First-principles data

Q: What does r2SCAN+rVV10 give for the etch step (*NH)2(*O)Si(OH) + HF(g) + HF(g) → (*NH)2(*O)SiF + HF(g) + H2O(g) (HF replacing OH, with a second HF as the proton's relay) on amorphous Si2N2O with surface concentrations [NH2] = 1.7 nm⁻², [OH] = 3.4 nm⁻² and [NH] = 3.4 nm⁻² (Si center, neighbors before reaction O (1.62 Å), O (1.66 Å), N (1.70 Å) and N (1.73 Å), scission of the 1.62 Å bond, 1.18 nm² cell) (remark: its edge-sharing tetrahedra may be unusually reactive; one patch of a glass that a learned potential made; one site of one small amorphous model; the surface is metastable, as it has a lower form)?
A: The newly formed Si–F bond distance in the product state is 1.59 Å.

Task: estimate the r2SCAN+rVV10 on r2SCAN geometries result for (111) cleavage through a layer of substitutional Al on Rh sites in metallic rhodium (Rh) (space group Fm-3m) (aluminum sheet concentration 4.0/nm², equivalent to 1 in every 4 primitive planar cells, neutral supercell, split at an interlayer distance of 2.19 Å) (remark: the same calculation in r2SCAN missed its lab check).
Answer: change in relaxed work of separation per Al atom (bulk-to-surface segregation energy, negative if embrittling) -0.17 eV and relative change in relaxed work of separation with respect to the pure crystal -2.0 %

Task: estimate the HSE06-D3//r2SCAN+rVV10 result for SbH3 adsorbed on α-cristobalite SiO2(101) with 4.9 single silanols per nm² (coverage 0.61 per nm², intact) (remark: the same calculation in r2SCAN+rVV10 missed its lab check).
Answer: E_slab+ads − E_slab − E_ads,free -0.36 eV

Q: What does ωB97M-V/C-PCM//B3LYP-D4 give for the Ge(GeH3)(OH)2-H + H2O2 reaction (Ge–H oxidation, aqueous, Ge cluster model) (one-step oxidation, [etchant] = 1 M, 3 extra explicit H2O) (remark: this method missed its lab check; the change with temperature is unreliable; B3LYP-D4 and ωB97M-V disagree, so the saddle may be misplaced; probably too high, as this functional overestimates saddles with a long O-O bond; ωB97M-V's barriers for Ge and SiGe are far above those from measured etch rates)?
A: The decadic logarithm of the Eyring–Polanyi rate per bond in s⁻¹ at 80 °C with etchant at 1 mol dm⁻³ is -12.3.

Q: What does optB88-vdW//rev-vdW-DF2 give for the SiCl3–ScSi(010) adsorption system (scandium/silicon surface termination, Miller indices in the c < a < b setting) (remark: the same calculation in rev-vdW-DF2 missed its lab check; the program warned about an electronic state; some starts fell apart, so it may be short-lived)?
A: The formation energy E_f with respect to gaseous HCl, SiH4 and H2 is -4.90 eV.

Task: estimate the r2SCAN+rVV10 result for TaF5 adsorbed on the clean, buckled-dimer Si(100)-p(2×2) surface (molecular adsorption, coverage 0.85 nm⁻²) (remark: this method missed its lab check; partly dissociated, with a bond stretched by over 18%; counts from the monomer, though the vapour can be largely dimers).
Answer: E_slab+ads − E_slab − E_ads,free -1.80 eV

Q: What does r2SCAN with HSE06 band edges give for interstitial Ar in zinc-blende GaAs (space group F-43m) (with the pure elements as reservoirs) (remark: a lower state may be missing; not checked against measurements)?
A: The defect formation energy at mid-gap is 4.79 eV and the favored charge state for the Fermi level at the gap center is 0.00 e.

Q: What does hybrid DFT (HSE06) give for a Cr dopant on a Ba site in tetragonal perovskite barium titanium oxide (remark: the perfect host is probably unstable at 0 K)?
A: The shortest Cr–O separation, defect charge 0 is 2.01 Å and the chromium displacement from the lattice site in the 0 charge state is 1.26 Å.

Task: estimate the hybrid DFT (HSE06) result for N occupying the oxygen site in amorphous 3:2:1 In-Ga-Zn oxide (at an O site originally bonded to Ga at 1.88 Å, Zn at 2.15 Å, In at 2.17 Å, Ga at 2.25 Å) (remark: a learned potential made the glass; not checked against measurements, and a related check on crystals missed; a single hole may be bound too weakly; one site in one model).
Answer: correlation energy U including structural relaxation 0.10 eV

Q: What does LAK + Landauer transport give for the rocksalt-ZrN(001)/fcc-Ir(111) interface (layers listed bottom to top, 3:5 commensurate supercell, up to 1.3% strain, close-packed directions misaligned by 14° between successive crystals) (remark: the same calculation in r2SCAN missed its lab check on sharp joins of pure metals; an idealized interface)?
A: The area-specific resistance is 10.6 fΩ m², the average interface reflection coefficient for electrons coming from the ZrN below is 91.6 %, the 1 − T̄ for electrons incident from the upper Ir (T̄ = mean transmission probability) is 95.3 % and the ballistic Landauer conductance per unit area is 0.08791 ×10¹⁵ S/m².

Q: What does r2SCAN ΔSCF on r2SCAN+rVV10 geometries give for an Al atom (bonded to 3 Cl, and to N of the surface) of intact adsorbed AlCl3 on clean (0001) surface of β-Si3N4 (adsorbed at a surface density of 0.67 × 10¹⁴ per cm²) (remark: not checked against measurements; the surface is metastable, as it has a lower form; at best metastable, as a reacted form is lower)?
A: The Al 2p3/2 binding energy shift relative to Al bonded to 3 Cl in gas-phase AlCl3 is -1.31 eV, the Al 2p3/2 XPS shift due to initial-state effects, relative to Al with 3 bonded Cl neighbors in AlCl3 vapor is 0.09 eV and the final-state component ΔE_final of the Al 2p3/2 shift from Al bonded to 3 Cl in AlCl3 gas is -1.40 eV.

Q: What does DFT (r2SCAN) give for an O atom (bonded to 2 Ga and 1 Zn; 2.90 Å from the defect) at interstitial H (charge -1; as a hydroxyl; nearest metals Ga at 2.4 Å, Zn at 2.6 Å, In at 3.0 Å, Ga at 3.1 Å and Zn at 3.3 Å) in amorphous In-Ga-Zn oxide (In:Ga:Zn = 1:3:2) (remark: such values missed their lab check; a learned potential made the glass; metals trap two of the electrons, and in HSE06 such forms are almost never as stable as charge +1; includes a lasting rearrangement of the glass)?
A: The ¹⁷O NMR quadrupolar coupling parameter C_Q is 5.15 MHz and the EFG tensor asymmetry is 0.83.

Task: estimate the LAK on r2SCAN geometries result for an In atom (bonded to 6 O; 2.76 Å from the defect) at interstitial H (charge +1; as a hydroxyl; nearest metals Zn at 2.4 Å, In at 2.6 Å, Ga at 2.6 Å, In at 2.8 Å and In at 3.1 Å) in amorphous In-Ga-Zn-O (In:Ga:Zn = 5:1:3) (remark: such values missed their lab check, which had only other elements; a learned potential made the glass).
Answer: ¹¹⁵In quadrupolar coupling constant C_Q 262 MHz

Q: What does transition-state theory on rev-vdW-DF2//r2SCAN+rVV10 give for the etch step F2(g) → F (on a further Ge) + F (on its neighbour Si and the site's own Ge), with the surface's Si-Ge (the named bond) parted (the first reaction of F2 near the Ge-Si back bond of (*Si)2(*SiF)GeF) on Si0.5Ge0.5(100) (2×1) reconstruction with one F on each atom of the dimers (at a site where one Si atom starts bonded to Si at 2.35, Ge at 2.39, Ge at 2.40, Ge at 2.40 Å, 1.22 nm² cell) (remark: r2SCAN+rVV10 missed its lab check on barriers; another bond may react more easily; one random arrangement of the alloy)?
A: The log10 of the rate per vacant site in s⁻¹ for barrier crossing from the gas phase, 1 Torr and 250 °C is 4.4 and the log10 of the rate per vacant site in s⁻¹ for barrier crossing from the gas phase, 1 Torr and 600 °C is 4.0.

Task: estimate the RPBE//r2SCAN+rVV10 result for the clean Mo(100) surface after uptake of 7.6 F atoms/nm² (lateral cell area of 0.79 nm²) (remark: r2SCAN+rVV10 missed its lab check on level shifts; r2SCAN+rVV10's magnetism here may be an artefact).
Answer: φ 5.08 eV and ΔΦ relative to the unmodified surface 1.17 eV

Q: What does HSE06 on r2SCAN geometries give for the 96 O atoms in low-density a-InGaZnO4 model with ρ = 5.24 g·cm⁻³ (defect-free, melt-quenched sample 6) (remark: such values missed their lab check; a learned potential made the glass)?
A: The all-site mean magnitude of C_Q (e²qQ/h) for ¹⁷O is 4.13 MHz, the site-averaged magnitude of the ¹⁷O NMR quadrupolar coupling C_Q (61 sites with 3 metal atoms in the first coordination shell) is 4.92 MHz and the site-averaged magnitude of the ¹⁷O NMR quadrupolar coupling C_Q (35 sites with 4 metal atoms in the first coordination shell) is 2.77 MHz.

Task: estimate the rev-vdW-DF2 result for subsurface H interstitial in Ru(0001) (6 H adatoms per cell (10.5 nm⁻²), the most weakly bound one moved to its preferred subsurface site no deeper than 2.15 Å while the rest remain adsorbed).
Answer: perpendicular height of hydrogen measured from the outermost atoms of the clean surface -0.75 Å, H–Ru NN distance 1.82 Å, nearest-neighbor H–H distance between this atom and the rest of the layer 2.40 Å and QTAIM charge of H -0.17 e

Task: estimate the HSE06 on r2SCAN geometries result for an H atom (of a hydroxyl; nearest O at 0.970 and 2.21 Å; its O has In at 2.15 Å (which has 6 O), In at 2.17 Å (6 O), Zn at 2.25 Å (5 O)) at interstitial H (charge -1; as a hydroxyl; nearest metals In at 2.6 Å, In at 2.6 Å, Ga at 2.7 Å, Zn at 2.8 Å and In at 3.1 Å) in amorphous In-Ga-Zn oxide (In:Ga:Zn = 3:1:2) (remark: such values missed their lab check, which had only other elements; a learned potential made the glass; it may ionize in a larger cell; metals trap two of the electrons, and in HSE06 such forms are almost never as stable as charge +1).
Answer: ²H QCC (C_Q) 0.284 MHz and EFG tensor asymmetry 0.05

Q: What does DFT (r2SCAN) give for an O atom (bonded to 2 In and 1 Ga; 2.41 Å from the defect) at an O vacancy holding one H (charge +1; as H on metal; the missing O was bonded to 3 In; nearest metals In at 2.0 Å, In at 2.1 Å, In at 2.5 Å, Ga at 3.2 Å and In at 3.5 Å) in amorphous In-Ga oxide (In:Ga = 1:1) (remark: such values missed their lab check; a learned potential made the glass)?
A: The ¹⁷O NMR quadrupolar coupling parameter C_Q is 6.10 MHz and the EFG tensor asymmetry is 0.23.

Task: estimate the PBE0-D3(BJ) result for the gas-phase reaction PEt3 → PHEt2 + C2H4.
Answer: imaginary frequency of the transition state (absolute value) 1259 1/cm, d(C-H) of the breaking bond in the transition state 1.692 Å, d(P-C) of the breaking bond in the transition state 2.143 Å and internuclear distance of the partially formed P-H bond in the activated complex 1.561 Å

Q: What does optB88-vdW//rev-vdW-DF2 give for the reaction Ni(tmeda)Cl2* + SiH3* → Ni(tmeda)Cl* + SiH3Cl* on Ni/Si-terminated NiSi(111) (tmeda: tetramethylethylenediamine) (remark: the same calculation in rev-vdW-DF2 missed its lab check; no saddle, as the path falls straight to the products; further bonds break past the saddle)?
A: The activation energy along the proposed path, from separately adsorbed reactants is 0.89 eV.

Q: What does DFT (PBEsol) give for polar orthorhombic (Pca21) ZrO2 with Ce on 3.12% of the cation sites (stress-free, one quasi-random Zr31CeO64 cell, lowest unconstrained path found for polarization reversal in 32 formula units) (remark: not checked against measurements)?
A: The polarization switching barrier is 34.7 meV per formula unit.

Task: estimate the DFT (r2SCAN) result for HfO2:Al (Pca2₁, 6.25% cation-site substitution, 1.56% of O sites vacant for charge balance) ((001) film with εxx = εyy = 0% in the film plane, one quasirandom Hf30Al2O63 supercell, monodomain, index 1 for the long axis, index 3 for the polarization direction relative to fluorite) (remark: not checked against measurements).
Answer: e33 -1.19 C/m², e31 -1.98 C/m², e32 -1.47 C/m², e15 -0.35 C/m² and e24 0.86 C/m²

Q: What does PBE0-D3(BJ)/SMD//B3LYP-D4 with no outer waters give for the aqueous conversion of [Ag(C6H5N3)(H2O)3]⁺ (roughly tetrahedral, singlet, ligand bound by 1 ring N, protonated at ring N) to [Ag(C6H5N3)(H2O)]⁺ (linear, singlet, ligand bound by 1 ring N, protonated at ring N) (balanced by liquid water; ligand, in any protonation state: benzotriazole) (remark: not checked against measurements; a structure keeps a stray imaginary mode)?
A: The standard Gibbs energy change at 25 °C is -30.8 kJ/mol.